Li3AlP2 (Cmce): calculated and measured properties

Band gap: experiment: 2.75 eV (orthorhombic, approximate value) | calculated: r2SCAN+rVV10 1.84 eV; DD-RSH-CAM 2.53 eV; r2SCAN meta-GGA 1.90 eV; DD-r2SCANH 2.62 eV; r2SCANh 2.35 eV; HSE06 hybrid DFT 2.18 eV